Computed values

Crystal; Symmetry; Theory; Result
Cs2NaGdF6; Fm-3m; DFT (r2SCAN); formation energy -3.55 eV/atom
marcasite ruthenium diphosphide; -; DFT (r2SCAN); "Ru 4d electron count per atom (filled states) 7.3; normalized first moment of the occupied Ru 4d projected density of states about the VBM -2.67 eV; P 3p electron count per atom (filled states) 3.3; normalized first moment of the occupied P 3p projected density of states about the VBM -3.74 eV"
La5Sn2Sb; I4/mcm; DFT (r2SCAN); "volume magnetization μ0M 0.16 T; spin polarization ratio at the Fermi level 49 %"
RbLiSnSb2; I-4m2; r2SCAN+rVV10; "CIELAB lightness L* 66; redness (a*) -2; CIELAB b* -7; C*ab 7"